First-principles data

ZrIrSn intermetallic in P-62m, no. 189, (10-10) facet, top layer Zr, then Ir by r²SCAN -> vertical relaxation of surface zirconium (negative towards the centre of the slab) -0.26 Å
rubidium sodium sulfide (RbNaS) in P4/nmm, no. 129, (100) facet, top layer a half layer of RbNaS, then RbNaS by r2SCAN+rVV10 -> vertical relaxation of surface rubidium (negative towards the centre of the slab) 0.02 Å, vertical relaxation of surface sodium (negative towards the centre of the slab) -0.03 Å, vertical relaxation of surface sulfur (negative towards the centre of the slab) -0.26 Å
LaCuSi in P63/mmc, (0001) surface, ending in half a plane of La over CuSi by r²SCAN -> vertical relaxation of surface lanthanum (negative towards the centre of the slab) -0.40 Å
protactinium carbide (PaC₂) in I4/mmm, no. 139, (001) facet, top layer C, then Pa by r²SCAN -> vertical relaxation of surface carbon (negative towards the centre of the slab) -0.04 Å
potassium gold sulfide (KAuS₅) in Ibam, no. 72, (010) facet, top layer a half layer of K, then AuS₂ by r²SCAN -> vertical relaxation of surface potassium (negative towards the centre of the slab) -0.66 Å
SmRhZn intermetallic in Pnma, no. 62, (100) facet, top layer Sm, then Zn by r²SCAN -> vertical relaxation of surface samarium (negative towards the centre of the slab) -0.18 Å
TaW in P4/nmm, (100) surface, ending in TaW over TaW by r²SCAN -> vertical relaxation of surface tantalum (negative towards the centre of the slab) -0.05 Å, vertical relaxation of surface tungsten (negative towards the centre of the slab) -0.16 Å
niobium bromide (NbBr₄) in C2/m, no. 12, (20-1) facet, top layer 3 Br, then Br by r2SCAN+rVV10 -> vertical relaxation of surface bromine (negative towards the centre of the slab) 0.02 Å
Co₂NbSn intermetallic in Fm-3m, no. 225, (100) facet, top layer a half layer of Co, then NbSn by r²SCAN -> vertical relaxation of surface cobalt (negative towards the centre of the slab) -0.40 Å
rubidium palladium selenide (Rb₂PdSe₂) in Immm, no. 71, (010) facet, top layer Se, then Rb₂Pd by r2SCAN+rVV10 -> vertical relaxation of surface selenium (negative towards the centre of the slab) -0.13 Å
(10-1) Fe₂O₅Te surface in P2₁/c, no. 14, top layer O, then O and Fe by r2SCAN+U -> vertical relaxation of surface oxygen (negative towards the centre of the slab) -0.24 Å
CaGa₂ intermetallic in P6₃/mmc, no. 194, (10-10) facet, top layer a half layer of Ca, then Ga by r²SCAN -> vertical relaxation of surface calcium (negative towards the centre of the slab) -0.26 Å